compound & space group & case & functional & remark & result \\
\hline
CaAl2P2 & P63/mmc & - & DFT-r2SCAN & - & lattice thermal conductivity in its best direction at 300 K by the Boltzmann equation in r2SCAN 18.48 W/(m K) \\
Sr3Sc2O5I2 & I4/mmm & - & HSE06+D3 & - & calculated band gap 5.3 eV \\
Cs4BaI5 & R-3m & (10-14) surface & DFT-r2SCAN & - & work function 2.0 eV \\
VPd6Al & P4/mmm & (0 0 1) facet & DFT-PBEsol & - & surface energy 1.9 J/m2 \\
CsNaAg2Te2 & P-3m1 & - & DFT-r2SCAN & - & electronic permittivity by r2SCAN 6.85 \\
Ca2Cu(PO4)2 & P-1 & - & Boltzmann equation in r2SCAN+U & without scattering by spins & ratio of the best direction's lattice thermal conductivity to the worst's at 300 K by the Boltzmann equation in r2SCAN+U 1.53; lattice thermal conductivity in its worst direction at 300 K by the Boltzmann equation in r2SCAN+U 1.28 W/(m K); mean lattice thermal conductivity in r2SCAN+U at 300 K 1.60 W/(m K) \\
Sr2CaSbO6 & P21/c & - & DFT-r2SCAN & - & bulk modulus 114 GPa \\
BaCu2Ga & R-3m & - & linear response in r2SCAN & - & electron-phonon coupling λ in r2SCAN 0.53 \\
RbAgHfTe3 & P21/m & - & DFT-r2SCAN & - & bulk modulus 23 GPa \\
AgZrF6 & I4/m & - & DFT-HSE06 & - & calculated least direct gap 3.03 eV; density 3.46 g/cm³; energy above competing phases 11 meV/atom \\
Ho2Cu4GaSi3 & P4mm & - & DFT-r2SCAN & - & phonon-limited resistivity at 300 K along the best direction in r2SCAN, with any correction for spin-orbit coupling 10.79 μΩ cm; product of density and phonon-limited resistivity at 300 K 86.9 μΩ cm g/cm³ \\
Sc2NiS & Cmcm & - & DFT-r2SCAN & - & bulk modulus 104 GPa \\